Computed values

Crystal; Symmetry; Case; Functional; Remark; Result
Sr2SnI6; R-3m; -; DFT (LDA); -; hole mass (harmonic mean over directions) 2.012 m_e
C22H12S2; P2_1; -; PBEsol+D3; -; hole mass (harmonic mean over directions) 2.156 m_e
Ag2CrGaO4; C2/m; -; DFT-PBEsol; -; "hole mass (harmonic mean over directions) 3.394 m_e; largest spin moment on one atom 2.693 μB"
K2CAs2; C2/m; -; DFT-PBEsol; -; hole mass (harmonic mean over directions) 0.969 m_e
K2Cu2TiSe4; C222; -; DFT-PBEsol; -; "hole mass (harmonic mean over directions) 0.949 m_e; median energy of the optical transitions 4.221 eV"
K2SrCdSb2; P-4m2; -; MS2; doubtful; hole mass (harmonic mean over directions) 0.334 m_e
SrGaAlS4; P4/nbm; -; r2SCAN+D3(BJ)-ATM; -; hole mass (harmonic mean over directions) 0.895 m_e
C2H8CdN2O4Te2; P2_1/c; under 8 GPa; r2SCAN+rVV10; -; hole mass (harmonic mean over directions) 1.367 m_e